formula & symmetry & system & functional & result \\
\hline
tetragonal NbMoRu$_2$ & P4/mmm & +1.5% biaxial strain in the (100) plane, other dimensions held & MS2 & average DOS within approximately ±0.2 eV of the Fermi level 1.103 states/eV per atom; E(ε) − E(0) 12.87 meV per atom; average in-plane stress (tensile positive) 8.841 GPa \\
ScTiCu2 & P4/mmm & -3.6% biaxial strain in the (001) plane & GGA-PBEsol & average DOS within approximately ±0.2 eV of the Fermi level 1.129 states/eV per atom; average band velocity magnitude at E$_F$ 2.480 10⁵ m/s; electron spin polarization in an energy window around E$_F$ 13.03 %; max. atomic spin moment m$_s$ 0.383 μB; E(ε) − E(0) 18.73 meV per atom; average in-plane stress (tensile positive) -4.642 GPa \\
L12 Ni$_3$Pd & - & - & GGA-PBEsol & average DOS within approximately ±0.2 eV of the Fermi level 1.607 states/eV per atom; electron spin polarization in an energy window around E$_F$ -79.00 %; Voigt–Reuss–Hill shear modulus 92.66 GPa; VRH-averaged elastic modulus E 243.1 GPa; elastic constant C$_{11}$ 293.0 GPa; elastic constant C$_{12}$ 176.0 GPa \\
cubic Cu$_3$Bi & Fm$\bar{3}$m & - & r²SCAN & average DOS within approximately ±0.2 eV of the Fermi level 0.313 states/eV per atom; average band velocity magnitude at E$_F$ 7.698 10⁵ m/s \\